First-principles data

Task: estimate the r2SCAN+rVV10 result for ordered Sc₂Te₂.₅S₀.₅ (space group C2/m).
Answer: phonon mean free path at 50% cumulative lattice thermal conductivity at 300 K (BTE, r2SCAN) 26.5 nm and four-phonon scattering fraction for heat-carrying modes at 300 K from the Boltzmann transport equation with r2SCAN 6.7 %

Task: estimate the r²SCAN result for the mercury tungsten nitride HgWN₂ (space group P6₃/mmc).
Answer: phonon mean free path at 50% cumulative lattice thermal conductivity at 300 K (BTE, r2SCAN) 138.4 nm, four-phonon scattering fraction for heat-carrying modes at 300 K from the Boltzmann transport equation with r2SCAN 7.8 % and fraction of bulk lattice thermal conductivity retained at a grain size of 50 nm at 300 K (r2SCAN) 32.2 %

Q: What does r²SCAN give for monoclinic Gd₂MoO₆?
A: The phonon mean free path at 50% cumulative lattice thermal conductivity at 300 K (BTE, r2SCAN) is 26.4 nm, the four-phonon scattering fraction for heat-carrying modes at 300 K from the Boltzmann transport equation with r2SCAN is 4.7 % and the lattice thermal conductivity enhancement on isotopic purification at 300 K (r2SCAN) is 0.35 %.

Task: estimate the r²SCAN result for the barium aluminum oxide BaAl₄O₇ (space group C2/c).
Answer: phonon mean free path at 50% cumulative lattice thermal conductivity at 300 K (BTE, r2SCAN) 44.6 nm, mean κ_lat at 300 K with no phonon–isotope scattering (r2SCAN phonon BTE) 7.06 W m⁻¹ K⁻¹ and four-phonon scattering fraction for heat-carrying modes at 300 K from the Boltzmann transport equation with r2SCAN 5.7 %

Q: What does r²SCAN give for the barium manganese oxide Ba₃Mn₂O₈ (space group R3̄m)?
A: The phonon mean free path at 50% cumulative lattice thermal conductivity at 300 K (BTE, r2SCAN) is 7.1 nm and the four-phonon scattering fraction for heat-carrying modes at 300 K from the Boltzmann transport equation with r2SCAN is 30.4 %.

Q: What does r²SCAN give for the gadolinium telluride Gd₄Te₇ (space group P4̄m2)?
A: The phonon mean free path at 50% cumulative lattice thermal conductivity at 300 K (BTE, r2SCAN) is 10.5 nm, the four-phonon scattering fraction for heat-carrying modes at 300 K from the Boltzmann transport equation with r2SCAN is 8.4 % and the lattice thermal conductivity enhancement on isotopic purification at 300 K (r2SCAN) is 1.66 %.

Q: What does r²SCAN give for wurtzite-stannite Cu₂HgSiS₄?
A: The phonon mean free path at 50% cumulative lattice thermal conductivity at 300 K (BTE, r2SCAN) is 93.2 nm, the mean κ_lat at 300 K with no phonon–isotope scattering (r2SCAN phonon BTE) is 1.42 W m⁻¹ K⁻¹ and the four-phonon scattering fraction for heat-carrying modes at 300 K from the Boltzmann transport equation with r2SCAN is 24.5 %.

Task: estimate the r²SCAN result for Zr8O3N (space group C2/m).
Answer: phonon mean free path at 50% cumulative lattice thermal conductivity at 300 K (BTE, r2SCAN) 68.2 nm, four-phonon scattering fraction for heat-carrying modes at 300 K from the Boltzmann transport equation with r2SCAN 3.8 % and lattice thermal conductivity enhancement on isotopic purification at 300 K (r2SCAN) 4.53 %